Simulation summary

a-SiO2 (4.1 OH/nm²), reaction O-[C4H12NSi]* + Hf(NEtMe)4 → O-Hf(NEtMe)3* + [C4H12NSi]NEtMe (Hf(NEtMe)4 = tetrakis(ethylmethylamido)hafnium) at a full inhibitor layer of bis(dimethylamino)dimethylsilane (bound by SiMe2(NMe2)2 + H* → SiC4H12N* + C2H7N; 2.1 per nm²), less one molecule per cell,, 1.45 nm² cell, gas at 10 Pa by transition-state theory on ωB97M-V//r2SCAN+rVV10 (remark: not checked against measurements; one patch of a glass that a learned potential made; the reference layer relaxed to a lower form; the slab has a lower form; with estimated vibrations) → lg(r_net / s⁻¹) per site, competing pathways excluded, T = 150 °C -13.2, lg(r_net / s⁻¹) per site, competing pathways excluded, T = 250 °C -11.3, lg(r_net / s⁻¹) per site, competing pathways excluded, T = 350 °C -10.0